amorphous InGaZnO4 quenched at 270 K/ps, In atom (with a share of the trapped electrons; neighbours O at 2.16, 2.20, 2.25 and 2.30 Å; nearest metal Zn at 2.64 Å; 5.22 Å from the defect) at interstitial H (charge -1; as a hydroxyl; nearest metals Ga at 2.5 Å, Ga at 2.6 Å, Zn at 2.6 Å, Ga at 2.8 Å and Zn at 2.9 Å)
functional: r2SCAN meta-GGA
remark: such values missed their lab check, which had only other elements; a learned potential made the glass; it may ionize in a larger cell; metals trap two of the electrons, and in HSE06 such forms are almost never as stable as charge +1
¹¹⁵In nuclear quadrupole coupling constant (C_Q): 167 MHz
quadrupolar asymmetry: 0.47